## BaMnTaO5 (space group C2/m)
r²SCAN+U results
E$_{f}$: -2.93 eV per atom